Calculated properties

Task: estimate the r²SCAN+rVV10 result for CuGaSnS4 (I-4).
Answer: modulus of rigidity 27 GPa and E-modulus 68 GPa

Task: estimate the DD-r²SCANH with spin-orbit coupling result for weberite-type La<sub>3</sub>TaO<sub>7</sub>.
Answer: theoretical bandgap 5.8 eV
As measured, La3TaO7 (Cmcm) has a band gap of 4.6 eV (orthorhombic weberite).